DFT results

Task: estimate the PBEsol result for the neutral V_{W} defect in WCrB (Immm) (relative to the pure elements, supercell of 30 atoms).
Answer: energy of formation 4.30 eV